Computed values

Formula; Symmetry; System; Functional; Remark; Surface formation energy [J/m2]
La3GaO; P4/mmm; (110) surface, 10.7 Å film; LDA; doubtful: it includes the strain energy of another functional's geometry; 0.9
BaZn2Al; R-3m; (11-20) surface, 6.6 Å film; PBEsol; -; 0.7